{"compound": "KCr5Se8", "space_group": "C2/m", "system": "neutral Se vacancy (site 4 of 4), 28-atom cell, from the pure elements", "method": "r2SCAN+rVV10", "remark": "doubtful: it includes the strain energy of another functional's geometry", "defect formation enthalpy ΔH_f [eV]": 2.7}
{"compound": "orthorhombic Cd4Hg2S5Te", "space_group": "#21", "system": "neutral S_{Hg}, supercell size: 24 atoms, reference: pure elements", "method": "GGA-PBEsol", "defect formation enthalpy ΔH_f [eV]": 2.1}
{"compound": "tetragonal Ta2Co2AlSb", "space_group": "#122", "system": "neutral V_{Co}, supercell size: 24 atoms, reference: pure elements", "method": "MACE-MPA-0 (machine-learned potential)", "defect formation enthalpy ΔH_f [eV]": 1.8}
{"compound": "Lu2Si2O7", "space_group": "P41212", "system": "neutral O vacancy (site 3 of 4), 44-atom cell, from the pure elements", "method": "MACE-MPA-0 (machine-learned potential)", "defect formation enthalpy ΔH_f [eV]": 6.1}